DFT results

According to hybrid DFT (HSE06), the (100) surface plane of CoCrAs2 (Pmn21) (6.9 Å film) has a calculated bandgap of 0.0 eV.

According to r²SCAN-L, a (11-20) slab of NiSn (about 14 Å thick, with Sb for the outermost Sn) has a calculated bandgap of 0.0 eV.